trigonal SnSbTe [No. 164] / r²SCAN+rVV10 / volume 30.6 Å³ per atom